First-principles data

1. low-density amorphous InGaZnO4 (5.53 g/cm³), O atom (bonded to 1 In, 1 Ga and 1 Zn; 3.40 Å from the defect) at interstitial H (charge +1; as a hydroxyl; nearest metals Zn at 2.3 Å, Zn at 2.4 Å, In at 2.5 Å, Ga at 2.7 Å and Ga at 3.4 Å): HSE06 on r2SCAN geometries (remark: such values missed their lab check; a learned potential made the glass) C_Q(¹⁷O) 6.02 MHz